Formula; Space group; Functional; Result
LaRh4Bi12; Im-3; r2SCAN+rVV10; "band center ε_6s − E_F of occupied Bi states -11.25 eV; 6p orbital population per Bi atom (occupied states) 3.1; band center ε_6p − E_F of occupied Bi states -3.16 eV"
ScGeTe; #129; DFT-r2SCAN; "band center ε_5s − E_F of occupied Te states -11.23 eV; 5p orbital population per Te atom (occupied states) 4.5; band center ε_5p − E_F of occupied Te states -2.85 eV"
Ag2Sn3Se8; #12; r2SCAN+rVV10; band center ε_4p − E_F of occupied Se states -2.45 eV
Ca11SnSb9; #45; r2SCAN+rVV10; band center ε_5p − E_F of occupied Sb states -2.62 eV
half-Heusler YbPtSb; -; DFT-r2SCAN; "band center ε_5s − E_F of occupied Sb states -9.52 eV; 5p orbital population per Sb atom (occupied states) 3.4; band center ε_5p − E_F of occupied Sb states -2.89 eV"
Rb4NaCe3S8; #166; r2SCAN+rVV10; band center ε_3p − E_F of occupied S states -2.20 eV
La6SiSe2S3; #12; r2SCAN+rVV10; "band center ε_4p − E_F of occupied Se states -4.24 eV; 3p orbital population per S atom (occupied states) 4.5; band center ε_3p − E_F of occupied S states -4.54 eV"
La6Sb3As2Se; #12; r2SCAN+rVV10; band center ε_4p − E_F of occupied Se states -4.05 eV
NaTl3Mn2Br9; #164; r2SCAN+U+rVV10; band center ε_4p − E_F of occupied Br states -2.02 eV
In12Sn6Bi; #166; DFT-r2SCAN; "band center ε_5p − E_F of occupied Sn states -3.16 eV; 6s orbital population per Bi atom (occupied states) 1.7; band center ε_6s − E_F of occupied Bi states -10.80 eV; 6p orbital population per Bi atom (occupied states) 3.2; band center ε_6p − E_F of occupied Bi states -2.56 eV"
CsCuPaS4; #11; r2SCAN+rVV10; "band center ε_5f − E_F of occupied Pa states -1.87 eV; 3p orbital population per S atom (occupied states) 4.5; band center ε_3p − E_F of occupied S states -3.04 eV"
Ba2MnScSe5; #36; r2SCAN+rVV10; band center ε_4p − E_F of occupied Se states -1.99 eV